slab model of the tetragonal ZrO2 (110) surface (P42/nmc, free-standing, 6 cation layers), both surfaces with 2 × (2 F in place of one O) per 26 Å² cell each, indexed to a 3.6 Å × 3.6 Å × 5.2 Å cell; r2SCAN+rVV10 (remark: not checked against measurements; it may have no barrier to the lower form; only metastable); surface energy γ (mean of both faces, relative to the crystal and free HF and H2O at 0 K) -1.32 J m⁻²; energy above the monoclinic bulk (space group P21/c), with HF and H2O referenced to the free molecules at 0 K -302.7 meV per cation; substitution energy per O replaced with 2 F, relative to the clean slab, with HF as reactant and H2O as by-product (negative if exothermic) -2.855 eV; energy relative to the most stable structure found for this film 39 meV per cation; magnitude of the vacuum potential step across the slab 0.12 eV; IE shift vs. bare film (from bulk Ev, avg. of both faces) 0.15 eV
gaseous RhBr; ωB97M-V//PBE0-D3(BJ) (remark: spin-orbit coupling is treated only roughly); multiplicity (2S + 1) of the ground state 3